With r2SCAN, we obtain for substitutional nickel (Ni_C) in cubic diamond (C) (q = -1, 3 unpaired spins) an on-site force constant of Ni (in any direction) of 37.2 eV/Å².
With r2SCAN, we obtain for a nickel-for-carbon substitution (Ni_C) in 4H-SiC (P63mc) (4H phase, carbon k position, uncharged) an on-site force constant of Ni (softest direction) of 14.1 eV/Å², an on-site force constant of Ni (intermediate direction) of 19.3 eV/Å² and an on-site force constant of Ni (stiffest direction) of 33.5 eV/Å².
With r2SCAN, we obtain for a nickel interstitial (Ni_i) in c-BN (zero net charge) (remark: rough, as a distortion around the defect is nearly unstable) an on-site force constant of Ni (softest direction) of 16.0 eV/Å², an on-site force constant of Ni (intermediate direction) of 30.4 eV/Å² and an on-site force constant of Ni (stiffest direction) of 57.9 eV/Å².
With HSE06, we obtain for a nickel-for-magnesium substitution (Ni_Mg) in periclase (MgO) (neutral defect with 2 unpaired electrons) an on-site force constant of Ni (in any direction) of 12.9 eV/Å².
With PBEsol, we obtain for Ni on Si's site in zinc-blende GeSi (F-43m) (ordered model, neutral) (remark: rough, as its electronic state depends on the k-points; the force constants are rough; sensitive to a small gap between the defect's levels) an on-site force constant of Ni (softest direction) of 9.1 eV/Å², an on-site force constant of Ni (intermediate direction) of 9.2 eV/Å² and an on-site force constant of Ni (stiffest direction) of 14.8 eV/Å².
With PBEsol, we obtain for Ni on Ga's site in wurtzite GaN (P63mc) (neutral, 3 unpaired electrons) an on-site force constant of Ni (in any direction) of 13.1 eV/Å².
Calculations on interstitial Ni in monoclinic HfO2 (P21/c) (charge +2) with HSE06 yield an on-site force constant of Ni (softest direction) of 11.1 eV/Å², an on-site force constant of Ni (intermediate direction) of 35.0 eV/Å² and an on-site force constant of Ni (stiffest direction) of 38.2 eV/Å².
With r2SCAN, we obtain for a nickel interstitial (Ni_i) in w-AlN (q = +2, 2 unpaired spins) an on-site force constant of Ni (softest direction) of 13.2 eV/Å², an on-site force constant of Ni (intermediate direction) of 20.8 eV/Å² and an on-site force constant of Ni (stiffest direction) of 20.8 eV/Å².